Calculated properties

When substitutional Zr on the Ti site (Zr_Ti) in C₂TiW (space group Pmm2, No. 25) (1 in 8) is calculated with r2SCAN, the lattice parameter a is 2.794 Å, the b is 2.969 Å, the lattice constant c is 5.196 Å, the average bond length at the dopant site (6 nearest neighbors) is 2.320 Å and the volume change per atom is 1.548 %.
We ran r2SCAN on substitutional Ni on the Bi site (Ni_Bi) in rhombohedral double perovskite Ba₂BiO₆Ta (1 in 4) and found that its lattice parameter a is 5.988 Å, its lattice constant c is 14.59 Å, its average bond length at the dopant site (6 nearest neighbors) is 2.210 Å and its volume change per atom is -4.301 %.
We ran HSE06 on substitutional Ru on the Hf site (Ru_Hf) in scheelite-type hafnium germanate (25% Ru) and found that its lattice parameter a is 4.831 Å, its lattice constant c is 10.54 Å, its average bond length at the dopant site (8 nearest neighbors) is 2.202 Å and its volume change per atom is -0.598 %.
When AsNbO4 (space group Pc) is calculated with HSE06, the lattice parameter a is 5.103 Å, the b is 5.488 Å and the lattice constant c is 5.682 Å.